Sr2LaNbN4 [Pmn21], neutral Nb vacancy, 32-atom cell by mBEEF → net μ_spin per cell 5 μ_B
monoclinic Cu2O8Ti3 [C2/m, no. 12], Zr substituting for Ti (site 1 of 2), 1 in every 6 substituted by r2SCAN+D3(BJ)-ATM (remark: not the ground state) → net μ_spin per cell 4 μ_B, largest on-site spin moment 0.679 μ_B
orthorhombic CaO5V2 [Pmmn, no. 59], Nb substituting for vanadium, x_Nb = 25% by PBEsol (remark: not the ground state; doubtful: the moment doesn't fit the electron count, so bands are partly filled on this k-mesh) → net μ_spin per cell 3.249 μ_B, largest on-site spin moment 0.874 μ_B
monoclinic MnSb4Se7 [C2/m, no. 12], neutral Se monovacancy (next to 1 Mn and 3 Sb), supercell of 36 atoms by TM (remark: not the ground state) → net μ_spin per cell 14.99 μ_B, largest on-site spin moment 4.297 μ_B
monoclinic Ga5In3P7Sb [Pm, no. 6], Ti substituting for In (site 2 of 3), 1 in every 6 substituted by PBEsol (remark: doubtful: the moment doesn't fit the electron count, so bands are partly filled on this k-mesh) → net μ_spin per cell 0.776 μ_B, largest on-site spin moment 0.514 μ_B
rhombohedral Ba2LaO6Ru [R-3, no. 148], Na substituting for Ba, 1 in every 6 substituted by r2SCAN (remark: not the ground state) → net μ_spin per cell 8 μ_B, largest on-site spin moment 1.733 μ_B
cubic SeTe3Zn4 [P-43m, no. 215], Sb substituting for Zn, 1 in every 16 substituted by r2SCAN → net μ_spin per cell 1 μ_B, largest on-site spin moment 0.324 μ_B
monoclinic CrF6InSc [C2, no. 5], neutral F monovacancy (site 3 of 3), supercell of 27 atoms by r2SCAN+rVV10 → net μ_spin per cell 13 μ_B, largest on-site spin moment 3.504 μ_B
wurtzite CdS [P63mc], Ti substituting for Cd, 25% Ti by PBEsol+U (remark: doubtful: the cell isn't fully relaxed) → net μ_spin per cell 1.959 μ_B, largest on-site spin moment 1.504 μ_B
monoclinic Al4N5Sc [Cm, no. 8], Si substituting for N (site 4 of 5), 1 in every 15 substituted by PBEsol → net μ_spin per cell 1 μ_B, largest on-site spin moment 0.263 μ_B
orthorhombic CrMgPd6 [Pmmm, no. 47], vanadium substituting for Cr, 1 in every 4 substituted by PBEsol (remark: doubtful) → net μ_spin per cell 1.988 μ_B
triclinic copper(II) tungstate [P-1, no. 2], Se substituting for W, 1 in every 4 substituted by r2SCAN (remark: not the ground state; doubtful: two programs disagree under PBEsol) → net μ_spin per cell 4 μ_B, largest on-site spin moment 0.706 μ_B
Ca2CrTaO6 [C2/m], Ti substituting for Cr, 1 in 4 by vdW-DF-C09 (remark: not the ground state; doubtful: the run may have ended in a false, metastable or unconverged electronic or spin state) → net μ_spin per cell 8 μ_B
Cd3Hg3SeTe5 [P3m1], neutral Cd vacancy (site 2 of 3), 36-atom cell by AM05 (remark: doubtful: the moment doesn't fit the electron count, so bands are partly filled on this k-mesh) → net μ_spin per cell 0.690 μ_B, largest on-site spin moment 0.144 μ_B
monoclinic Br2ClY [C2/m, no. 12], Te substituting for Br, 1 in every 16 substituted by r2SCAN+D3(BJ) → net μ_spin per cell 1 μ_B, largest on-site spin moment 0.631 μ_B
Ag2FeSnS4 [Fmm2], Bi substituting for Sn, 1 in 4 by MS1 (remark: doubtful) → net μ_spin per cell 0.337 μ_B, largest on-site spin moment 3.296 μ_B
CrCu2S4, neutral Cu monovacancy in a sheet, supercell of 28 atoms by r2SCAN (remark: doubtful) → net μ_spin per cell 1 μ_B
tetragonal distrontium stannate [P4_2/ncm, no. 138], Mo substituting for Sn, 1 in every 4 substituted by PBEsol → net μ_spin per cell 2 μ_B
wurtz-stannite CdCu2Se4Si, Bi substituting for Cd, 1 in every 4 substituted by WC → net μ_spin per cell 0.933 μ_B, largest on-site spin moment 0.214 μ_B
anatase titania, As substituting for O, 1 in every 20 substituted by r2SCAN+rVV10 → net μ_spin per cell 1 μ_B, largest on-site spin moment 0.402 μ_B
K7TaAs4 [Pmn21], neutral As vacancy (6-fold site), 24-atom cell by LDA → net μ_spin per cell 0.988 μ_B, largest on-site spin moment 0.268 μ_B
trigonal cesium hexachlorostannate(IV) [P-3m1, no. 164], neutral Cl monovacancy, supercell of 27 atoms by PBEsol → net μ_spin per cell 1 μ_B, largest on-site spin moment 0.225 μ_B
monoclinic GaI4K2Na [P2/m, no. 10], neutral Ga antisite on the I site (next to 2 Ga, 3 K and 1 Na), supercell of 32 atoms by SCAN → net μ_spin per cell 2 μ_B, largest on-site spin moment 0.367 μ_B
delafossite AgAlO2 [R-3m], Hg substituting for Al, 1 in 7 by rev-vdW-DF2 → net μ_spin per cell 0.996 μ_B, largest on-site spin moment 0.135 μ_B
epsilon-InSe [P-6m2], Fe substituting for Se (site 1 of 2), 6.25% Fe by rVV10 → net μ_spin per cell 2 μ_B, largest on-site spin moment 2.553 μ_B
orthorhombic monopotassium phosphate [Fdd2, no. 43], Si substituting for P, 1 in every 4 substituted by TASK → net μ_spin per cell 1 μ_B, largest on-site spin moment 0.425 μ_B
Sc4N2Se3 [C2/m], neutral Sc vacancy (3-fold site), 27-atom cell by r2SCAN → net μ_spin per cell 3 μ_B, largest on-site spin moment 0.639 μ_B
trigonal AlAsGaSb [P3m1, no. 156], neutral Al antisite on the As site, supercell of 36 atoms by PBEsol (remark: doubtful: the moment doesn't fit the electron count, so bands are partly filled on this k-mesh) → net μ_spin per cell 0.748 μ_B, largest on-site spin moment 0.052 μ_B
triclinic Ga2In2SSe3 [P1, no. 1], As substituting for S (site 2 of 2), 1 in every 4 substituted by LDA (remark: doubtful) → net μ_spin per cell 0.000 μ_B, largest on-site spin moment 0.000 μ_B
rhombohedral O9Te4 [R-3, no. 148], As substituting for Te (6-fold site), 1 in every 8 substituted by HSE06+D3(BJ) (remark: doubtful) → net μ_spin per cell 0.250 μ_B, largest on-site spin moment 0.018 μ_B
CuInCr4Se8 [I-4m2], As substituting for Se (next to 3 Cr and 1 Cu), 1 in 16 by HSEsol → net μ_spin per cell 22.93 μ_B, largest on-site spin moment 3.099 μ_B
triclinic Al2Cs2O9P2 [P-1, no. 2], neutral Al monovacancy, supercell of 45 atoms by BLYP (remark: doubtful: the moment doesn't fit the electron count, so bands are partly filled on this k-mesh) → net μ_spin per cell 2.276 μ_B, largest on-site spin moment 0.698 μ_B